Rh2Pt9Au (P4/mmm), Ag substituting for Rh, 1 in 4 by vdW-DF2 -> substitutional energy 0.02 eV
Hf2Ti2SnS10 (C2/m), sheet, 1 layer by rVV10 -> IP 6.45 eV
rhombohedral Ti3MoC3N (R3m, rhombohedral), (11-20) slab, d_slab = 6.0 Å by r2SCAN -> work function 3.77 eV
TiV5Sn2 (P-4m2), Al substituting for Sn, 1 in 8 by optB88-vdW -> DOS within ~0.4 eV of E_F 1.425 states/eV per atom
orthorhombic MnAu5Cu2 (Pbam, orthorhombic), neutral copper-site vacancy (V_{Cu}), cell size N_atoms = 32 by r2SCAN -> DOS within ~0.4 eV of E_F 0.300 states/eV per atom, spin polarization near the Fermi level -11.74 %, net spin magnetic moment per cell 17.93 Bohr magnetons, largest atomic spin magnetic moment 4.322 Bohr magnetons
monoclinic Zr6C5 (C2/m, monoclinic), neutral boron interstitial (B_{i}), supercell of 33 atoms, under carbon-rich conditions by PBEsol -> formation energy E_f -0.02 eV
cubic Zr6InAl (Pm-3, cubic), neutral indium-site vacancy (V_{In}), cell size N_atoms = 32 by PBEsol+D3(BJ) -> DOS within ~0.4 eV of E_F 1.091 states/eV per atom
rhombohedral Sn4Bi2P (R-3m, rhombohedral), neutral native tin interstitial (Sn_{i}), 28-atom supercell, referenced to the pure elements by LDA (remark: doubtful: it includes the strain energy of another functional's geometry) -> formation energy E_f 0.45 eV
trigonal Ta3W4Mo2 (P-3m1, trigonal) by HSE06 -> DOS within ~0.4 eV of E_F 0.415 states/eV per atom
monoclinic SrCF (C2/m, monoclinic), (010) slab, d_slab = 6.1 Å by vdW-DF3-opt1 (remark: doubtful: it includes the strain energy of another functional's geometry) -> surface energy γ 0.80 J m-2
tetragonal SrPdZnGe2 (I-4m2, tetragonal), neutral zinc-on-palladium antisite defect (Zn_{Pd}), 25-atom supercell, referenced to the pure elements by r2SCAN (remark: doubtful) -> formation energy E_f 0.72 eV
monoclinic ZrTeSe4 (C2/m, monoclinic) by MACE-MPA-0+D3(BJ) (machine-learned potential) (remark: without LO-TO splitting) -> top zone-centre optical mode 223 cm^-1